Calculated properties

Formula & Space group & Case & Method & Result \\
\hline
BaTeS3 & Pnma & - & r²SCAN & formation energy per atom -1.07 eV atom⁻¹ \\
ScNiSn & Pnma & - & r²SCAN+DMFT at 600 K with a fixed double counting, paramagnetic & DMFT gap in the paramagnetic phase 0.0 eV; m*/m_DFT from DMFT 1.10; Sommerfeld constant per formula unit calculated within DMFT 3.5 mJ/(mol K²); largest single-axis instantaneous local moment from dynamical mean-field theory 0.96 Bohr magnetons; largest long-time local moment (z component, paramagnetic DMFT) 0.00 Bohr magnetons \\
Te4O9 & R-3 & - & HSE & calculated lowest direct bandgap 3.76 eV \\
Sc4In2O9 & P-3c1 & (01-12) surface plane & r²SCAN & VBM depth below vacuum 5.81 eV \\